Simulation summary

With rSCAN, we obtain for an Al₅P₂As₃(112̄0) slab [R3m] (8.0 Å thick) an E_vac − E_CBM of 4.30 eV.
With DFT-PBEsol, we obtain for a sheet of BiSb3Se2Te4 an E_vac − E_CBM of 4.42 eV.
With DFT (LDA), we obtain for an InGaAl₂N₄(010) slab [Cm] (6.5 Å thick) an E_vac − E_CBM of 4.27 eV.
With optB88-vdW, we obtain for a sheet of ZnTiSb2 [R3m] (2 layers) (remark: doubtful) an E_vac − E_CBM of 4.46 eV.
With DFT-PBE, we obtain for a BaNa₂S₂(112̄0) slab [P3̄m1] (13.6 Å thick) an E_vac − E_CBM of 1.89 eV.
Calculations on the (0001) surface of hexagonal diamond Si [P63/mmc] (15.9 Å film, hydrogen-capped) with WC yield an E_vac − E_CBM of 3.91 eV.
With DFT-PBEsol, we obtain for a CsBaI₃(100) slab [Pnma] (9.1 Å thick) an E_vac − E_CBM of 2.29 eV.
With rev-vdW-DF2, we obtain for an InAlPAs(112̄0) slab [P3m1] (6.2 Å thick) an E_vac − E_CBM of 4.64 eV.
With WC, we obtain for an YInN₂(001) slab [I4₁/amd] (9.3 Å thick) an E_vac − E_CBM of 3.59 eV.
Calculations on a sheet of Ga3P3H2 [R3m] (1 layer) with PBE+D3(BJ) (remark: doubtful) yield an E_vac − E_CBM of 2.18 eV.
With DFT-r2SCAN, we obtain for the (100) surface of WTiO4 [Pmn21] (5.7 Å film) an E_vac − E_CBM of 3.84 eV.
With HSE06@PBE, we obtain for a HfZrO₄(110) slab [I4₁/a] (7.1 Å thick) an E_vac − E_CBM of 1.43 eV.
Calculations on the (010) surface of M'-YTaO4 [P2/c] (16.6 Å film) with DFT (LDA) yield an E_vac − E_CBM of 3.88 eV.
With PBE+D3, we obtain for a Mg₄CdO₅(010) slab [Immm] (8.7 Å thick) an E_vac − E_CBM of 2.49 eV.
Calculations on a thin (110)-oriented layer of ZrSnS₄ (~8 Å slab cut parallel to {100} of the cubic parent structure, with Te occupying the outermost S sites) with DFT-r2SCAN yield an E_vac − E_CBM of 5.31 eV.
With DFT-PBE, we obtain for a Sn₄GeS₃Te₂(010) slab [R3m] (8.3 Å thick) an E_vac − E_CBM of 3.75 eV.
Calculations on a thin (112̄0)-oriented layer of ZnSiCS (film thickness ~8 Å, plane indexed on the ordered lattice, O replacing the outermost S atoms) with DFT-PBE yield an E_vac − E_CBM of 3.96 eV.
Calculations on a Ga₂AsSb(112̄0) slab [P3m1] (6.3 Å thick) with HSE06+D4 yield an E_vac − E_CBM of 4.34 eV.
Calculations on a BaCa₂F₆(101̄0) slab [P3̄m1] (3.5 Å thick) with HSE06@PBE yield an E_vac − E_CBM of 1.76 eV.
Calculations on an alpha-cristobalite-like CO₂(001) slab [P4₁2₁2] (4.2 Å thick) with B3LYP yield an E_vac − E_CBM of 3.02 eV.
With HSEsol, we obtain for an Al₂CS(112̄0) slab [R3m] (3.4 Å thick) an E_vac − E_CBM of 2.71 eV.
With PW91, we obtain for a monoclinic Cu₂GeS₃(010) slab [Cc] (16.7 Å thick) an E_vac − E_CBM of 4.59 eV.
Calculations on a CsTlI₂(101̄0) slab [P3̄m1] (13.5 Å thick) with DFT-PBE yield an E_vac − E_CBM of 2.63 eV.
Calculations on a GeSiO₄(010) slab [P2₁/c] (6.6 Å thick) with DFT-PBE yield an E_vac − E_CBM of 5.56 eV.